Task: estimate the HSE06 ΔSCF on r2SCAN geometries result for an O atom (neighbours Zn at 1.92 Å (which has 3 O), Zn at 2.05 Å (4 O), Zn at 2.06 Å (4 O), In at 2.18 Å (5 O); 2.78 Å from the defect) at an O vacancy (charge +2; the missing O was bonded to 4 Zn; nearest metals Zn at 2.4 Å, Zn at 2.5 Å, Zn at 2.5 Å, Zn at 2.6 Å and Zn at 2.8 Å) in amorphous In-Zn mixed oxide with a molar In-to-Zn ratio of 1:3 (remark: not checked against measurements; a learned potential made the glass; without the cell's charged background, about 0.2 eV higher per unit of positive charge).
Answer: core-level O 1s binding-energy shift (relative to its element's mean in the defect-free film) 0.62 eV

Task: estimate the HSE result for the complex formed by a Mg dopant on a Ga site and a vacancy on the N sublattice in gallium nitride (charge +1, spin 1/2, about Cs symmetry, nucleus: Ga with 3 N at 1.89 Å, 3.55 Å from the atom with the most spin) (remark: this charge is never the stable one; the isotropic part lacks core polarization).
Answer: principal ⁶⁹Ga hyperfine value (smallest in size) -28.6 MHz, principal ⁶⁹Ga hyperfine value (middle in size) -28.7 MHz and principal ⁶⁹Ga hyperfine value (largest in size) 39.8 MHz